DFT results

Task: estimate the r²SCAN result for orthorhombic InS (temperature: 300, carriers: holes, doping: 19).
Answer: theoretical electronic band gap Eg with SOC included 1.43 eV
In experiments on it, the band gap is 2.07 eV (β, orthorhombic, indirect).

Q: What does r²SCAN give for Sc2RuSi2 (space group C2/m, no. 12)?
A: The E_f is -0.9 eV per atom.